Crystal  Symmetry  System  Theory  Remark  Electron affinity [eV]
(010)-oriented monoclinic Bi2O4Zn surface  C2/m  5.1 Å thin film  GGA-PBEsol  -  3.28
(010)-oriented orthorhombic AlInS2 surface  Ima2  9.0 Å thin film  HISS  -  2.90
(101)-oriented tetragonal AlPo2Tl surface  I4/mcm  5.4 Å thin film  HSE12  -  3.27
Rb2VSe5  C2  (001) surface, 9.8 Å film  HSE06  not the ground state; doubtful: the cell isn't fully relaxed  3.43
(110)-oriented orthorhombic CdHg2Se4Sn surface  Pmn2_1  11.4 Å thin film  N12  -  3.57
monoclinic Se3TeZr2  Cc  two-dimensional crystal, 2L  r2SCAN+rVV10  -  5.14
(100)-oriented tetragonal Cd5S2Se3 surface  I-4m2  8.5 Å thin film  GGA-PBEsol  -  4.35
(110)-oriented tetragonal GeMoO4 surface  I4_1md  6.8 Å thin film  LDA  -  5.16
ReSeTe  -  neutral Te-on-Se antisite (site 2 of 2) in a sheet, 36-atom cell  GGA-PBEsol  doubtful  3.86
(11-20)-oriented trigonal AlInPSb surface  P3m1  10.6 Å thin film  PBEsol+D3(BJ)  -  3.82
(110)-oriented cubic double perovskite Cl6Cs2InK surface  -  11.5 Å thin film  PBEsol+D3(BJ)  -  3.15
KVCl6  F-43m  (110) surface, 6.8 Å film  GGA-PBEsol  -  6.22
rhodium(III) oxide(II)  -  (100) surface, 7.2 Å thin film  GGA-PBEsol  -  4.40
(11-20)-oriented rhombohedral BeHgS2 surface  R3m  7.5 Å thin film  r²SCAN  -  4.16
rhombohedral InSbSeTe2  R-3m  two-dimensional crystal, 2L  HSEsol  -  4.22
KBiSTe  R3m  (11-20) surface, 8.6 Å film  r²SCAN  -  2.71
(101)-oriented tetragonal AuGaSe2 surface  P4_2/m  8.8 Å thin film  EV93  -  3.29
(100)-oriented tetragonal BaCa2OSb2Sr surface  I4mm  4.8 Å thin film  HSE06  -  1.50
(100)-oriented orthorhombic GeSnTe2 surface  Fdd2  15.1 Å thin film  HISS+SOC  -  4.23
(100)-oriented monoclinic AcHO2 surface  P2_1  17.0 Å thin film  rMGGAC  -  0.76
(100)-oriented tetragonal AgPS4Zn surface  I-4  5.7 Å thin film  GGA-PBEsol  -  3.70
CuAsF5  C2/c  sheet, 1 layer  HLE16  not the ground state  10.38
(010)-oriented monoclinic CuInSTe surface  Cc  8.2 Å thin film  HSE06  -  3.81
(001)-oriented monoclinic F8MgY2 surface  C2/m  4.3 Å thin film  GGA-PBEsol  -  2.07